DFT results

| compound | symmetry | case | functional | remark | result |
|---|---|---|---|---|---|
| the reaction EtCpH* → (EtCp)* + H* on Al/Co-terminated CoAl(110) | - | EtCpH: 1-ethylcyclopentadiene | optB88-vdW//rev-vdW-DF2 | the same calculation in rev-vdW-DF2 missed its lab check | activation barrier from the adsorbed reactant 0.59 eV; energy of the transition state relative to the gas-phase reactant -1.24 eV |
| amorphous SiO2 with 4.1 OH/nm² | - | reaction CoCp(CO)2 → Co(C5H5)(CO)* + CO (CoCp(CO)2 = dicarbonyl(cyclopentadienyl)cobalt), 1.45 nm² supercell | optB88-vdW//r²SCAN+rVV10 | r2SCAN+rVV10 missed its lab check on barriers; one patch of a glass that a learned potential made; the slab has a lower form | activation barrier (from the adsorbed state) 2.30 eV; transition-state energy (relative to the separated reactants) 1.17 eV |
| initially bare Al(110), after adsorbing 17.8 H per nm² | - | 0.90 nm² cell | RPBE//r²SCAN+rVV10 | a rebuilt layer, which a real surface needn't reach; r2SCAN+rVV10 missed its lab check on level shifts | work function 3.93 eV; change in work function from the unmodified surface -0.10 eV |
| o-HfO2 | No. 29 | Ru_i, in the most stable geometry along its diffusion pathway | GGA-PBEsol | a rival form or path lies close; the supercell may bias an open shell's anisotropy; not checked against measurements | lowest principal value of the elastic dipole (positive if it expands the crystal) (charge +1, Fermi level at the valence band top) 17.8 eV; middle principal value of the elastic dipole (positive if it expands the crystal) (charge +1, Fermi level at the valence band top) 19.6 eV; highest principal value of the elastic dipole (positive if it expands the crystal) (charge +1, Fermi level at the valence band top) 26.0 eV |
| In-Ga-Zn oxide (amorphous, 3:1:2 metal atomic ratio) | - | O atom (bonded to 3 In and 1 Zn; 2.76 Å from the defect) at interstitial H (charge -1; as H on metal; nearest metals In at 1.8 Å, In at 2.1 Å, Zn at 2.6 Å, Ga at 3.1 Å and In at 3.2 Å) | r2SCAN meta-GGA | not checked against measurements; a learned potential made the glass; usually not the lowest form at this charge; without the cell's charged background, about 0.2 eV higher per unit of positive charge; with the core hole its sign may differ | initial-state O 1s binding-energy shift (relative to its element's mean in the defect-free film) 0.11 eV; initial-state O 1s binding-energy shift (relative to the same atom without the defect) 0.25 eV |
| 4H-SiC | P63mc | Ti on Si's site next to a vacancy of Si, 4H polytype, charge -2, spin 1, on the hexagonal site of Si and the quasi-cubic site of Si, about Cs symmetry, nucleus: C with 3 Si at 1.83 Å, with the most spin, mean of 2 alike | HSE06 hybrid DFT | - | principal ¹³C hyperfine value (smallest in size) 39.1 MHz; principal ¹³C hyperfine value (middle in size) 39.8 MHz; principal ¹³C hyperfine value (largest in size) 110 MHz; core-polarization part of the isotropic ¹³C hyperfine coupling -26.8 MHz |
| gas-phase dissociative electron attachment e⁻ + IrCp(CO)2 → Ir(CO)2 + Cp⁻ | - | - | ωB97M-V//ωB97X-D3(BJ) | not checked against measurements | thermochemical threshold energy at 0 K 2.23 eV |
| InGaZnO4 in the amorphous state | - | Ga atom (bonded to 5 O; 3.18 Å from the defect) at interstitial H (charge -1; as H on metal; nearest metals Ga at 1.6 Å, Zn at 2.9 Å, Ga at 3.2 Å, In at 3.2 Å and Ga at 3.3 Å) | r2SCAN meta-GGA | such values missed their lab check; a learned potential made the glass; usually not the lowest form at this charge | quadrupole coupling C_Q of ⁷¹Ga -20.1 MHz; field-gradient asymmetry η 0.84 |
| In-Ga-Zn oxide (amorphous, 2:1:1 metal atomic ratio) | - | O atom (bonded to 2 In and 1 Ga; 2.68 Å from the defect) at an O vacancy holding two H (charge 0; as two H on metals; the missing O was bonded to 2 Ga and 1 Zn; nearest metals Ga at 1.9 Å, Zn at 1.9 Å, Ga at 2.2 Å, Ga at 2.8 Å and In at 3.6 Å) | LAK on r²SCAN geometries | such values missed their lab check; a learned potential made the glass; includes a lasting rearrangement of the glass | quadrupole coupling C_Q of ¹⁷O 5.34 MHz |
| gas-phase reaction Cd(NEtMe)2 → Cd(NHMe)(NEtMe) + C2H4 | - | - | PBE0-D3(BJ) | not checked against measurements | reaction enthalpy at 298 K 96.4 kJ/mol; reaction entropy at 298 K and 1 bar 166 J/(mol K) |
| ZrNi4Zn | No. 216 | r2SCAN-relaxed structure | r2SCAN meta-GGA | - | product ρλ of resistivity and mean free path (constant mean free path) 16.4 ×10⁻¹⁶ Ω m² |
| amorphous Ta2O5 with 4.7 OH/nm² | - | inhibitor layer of pyridine (bound by pyridine → pyridine*), 1.27 nm² supercell | ωB97M-V//r²SCAN+rVV10 | r2SCAN+rVV10 missed its lab check on layers' densities and losses; one more molecule would fit; one patch of a glass that a learned potential made; the slab has a lower form | reaction energy per added molecule (from 0.8 to 1.6 per nm²) -1.37 eV; reaction energy per added molecule (from 1.6 to 2.4 per nm²) -0.92 eV |
| substrate-free Hf0.5Zr0.5O2 film 6 cation layers thick, cut parallel to the (001) plane of the tetragonal P42/nmc crystal | - | indexed on a 3.6 × 3.6 × 5.2 Å cell, Hf and Zr in alternate planes, with 1 × (3 O replaced by 2 N) on each face per 26 Å² cell | one-shot HSE06 on r²SCAN+rVV10 orbitals and geometries | not checked against measurements | energy of the crystal that it was cut from relative to the bulk monoclinic (P21/c) phase 125.5 meV per cation |
| H-terminated Si(100)-(2×1), one H per dimer atom | - | etch step (*Ge)(*Si)(*SiH)SiH + H2O2(g) → (*Ge)(*Si)SiH(OH) + *SiH(OH) (H2O2 breaking the Si-Si dimer bond; Ge in place of one of the site's Si neighbours), 1.18 nm² surface cell | HSE06-D3(BJ)//r²SCAN+rVV10 | not checked against measurements | adsorption energy before reaction (negative if bound) -0.21 eV; reaction energy (from the separated reactants to the product) -5.16 eV |
| clean α-Al2O3(0001) surface | - | Al atom (bonded to O and 2 C, and to 3 O of the surface) of intact adsorbed AlMe2(OiPr), surface coverage 0.73 nm⁻² | PBEsol ΔSCF on r²SCAN+rVV10 geometries | its lab check passed, but had no case like this; its calibration, in a metal, may not carry over; at best metastable, as a reacted form is lower | core-level Al 2p3/2 binding energy (from the vacuum level of the adsorbate-free surface, calibrated to one measured line) 79.67 eV |
| Ga2O3 in the amorphous state | - | O atom (bonded to 4 Ga; to 3 Ga without the defect; 3.27 Å from the defect) at an O vacancy (charge +2; the missing O was bonded to 3 Ga; nearest metals Ga at 2.0 Å, Ga at 2.1 Å, Ga at 2.7 Å, Ga at 3.0 Å and Ga at 3.0 Å) | r2SCAN meta-GGA | not checked against measurements; a learned potential made the glass; without the cell's charged background, about 0.2 eV higher per unit of positive charge; with the core hole its sign may differ | initial-state O 1s binding-energy shift (relative to its element's mean in the defect-free film) -0.23 eV; initial-state O 1s binding-energy shift (relative to the same atom without the defect) 0.14 eV |
| beta-Si3N4 | - | Y_Si, spin magnetic moments of 1 and 0 μB in charge states -2 and -3, respectively, metastable in charge state -2 | DD-r²SCAN + one-dimensional multiphonon theory with HSE06 coupling | one charge is never the lowest (negative U); the repulsion is overstated; such values missed their lab check badly, and real capture can be far faster | direct multiphonon capture cross-section at 300 K (electron capture at charge -2) 2.9e-20 cm² |
| single Rh adatom at an A-type step on Rh(111) with Sn in every other edge site | - | - | r²SCAN+rVV10 | this method missed its lab check on metal adatoms; the slab's magnetism may be an artefact; the added element's arrangement is assumed | adsorption energy at the step's foot, from the free atom (negative if bound) -5.316 eV |
| BaPd4B | No. 62 | r2SCAN cell and atomic positions, with c > a > b | HSE06 + Boltzmann transport with a constant mean free path | the same calculation in r2SCAN missed its lab check; the mean Hall coefficient's sign depends on the scattering that is assumed; so anisotropic that a polycrystal's value can lie far from the mean | ordinary weak-field Hall coefficient at 295 K (negative if electron-like) (field along a) 12.9 ×10⁻¹⁰ m³/C; ordinary weak-field Hall coefficient at 295 K (negative if electron-like) (field along b) -2.12 ×10⁻¹⁰ m³/C; ordinary weak-field Hall coefficient at 295 K (negative if electron-like) (field along c) -8.27 ×10⁻¹⁰ m³/C; ordinary weak-field Hall coefficient at 295 K (negative if electron-like) (averaged over directions) 0.835 ×10⁻¹⁰ m³/C |
| *SiH2F → *SiH2 + *F on Mo3Si(110) (Si-terminated) | - | - | r²SCAN+rVV10//rev-vdW-DF2 | the same calculation in rev-vdW-DF2 missed its lab check | activation barrier from the adsorbed reactant 0.36 eV |
| adsorbate-free In2O3(111) in the bixbyite structure | - | C atom (in C5H7O2; bonded to O and 2 C; one of 2 alike) of reacted acetylacetone (enol) (split into C5H7O2 (on In) and H (on O)), surface coverage 0.56 nm⁻² | PBEsol ΔSCF on r²SCAN+rVV10 geometries | not checked against measurements; other products may be lower; less sure, as electrons probably drifted into a level that the hole pulls down | core-level C 1s binding-energy shift (relative to C bonded to O and 2 C in gaseous Hacac, 1.31, 1.38 and 1.49 Å from its heavy neighbours) -0.74 eV |
| diffusion of the Co vacancy along the coincidence interface of B20 CoSi(001) with Ti-terminated TiN(111) | - | 6:15 heterointerface supercell, azimuthal angle 0°, misfit strain of 1.5% and -2.4% accommodated in TiN | r2SCAN meta-GGA | this method missed its lab check; an idealized interface; the host has moments that may be an artifact; not relaxed in its magnetic state; the saddle's electronic state is unsure; the interface was relaxed in a higher electronic state | migration barrier in the easiest direction minus the bulk's -0.62 eV; migration barrier in the easiest direction minus the bulk's, plus the segregation energy -0.89 eV |
| Si-C bond breaking in the Si(OH)3-CH2SiH3 model cluster for SiC or SiCO (etch species: HF2⁻, solvent: water) | - | 1 further explicit water, etchant at 1 mol/L, associative path | ωB97M-V/SMD//B3LYP-D4 | this method missed its lab check; with so few waters the separated reactants lie too high, so the etchant seems too reactive | Gibbs energy of the reactant complex relative to the separated reactants (25 °C) 7.3 kJ/mol; Gibbs energy of the first transition state relative to the separated reactants (Si-F forms, 25 °C) 53.5 kJ/mol; Gibbs energy of the intermediate relative to the separated reactants (adduct, 25 °C) 43.4 kJ/mol; Gibbs energy of the second transition state relative to the separated reactants (Si-C breaks and H transfer, 25 °C) 135.0 kJ/mol; Gibbs energy of the product complex relative to the separated reactants (25 °C) -72.0 kJ/mol |
| reaction Ir(C2H4)2Cp(g) + 49/4 O2(g) → Ir(s) + 9 CO2(g) + 13/2 H2O(g) | - | - | RPBE//rev-vdW-DF2 | this method missed its lab check, putting depositions too far uphill | electronic reaction energy -51.36 eV; reaction free energy with each gas at 1 bar (200 °C) -52.22 eV; reaction free energy with each gas at 1 bar (300 °C) -52.48 eV; reaction free energy with each gas at 1 bar (400 °C) -52.74 eV |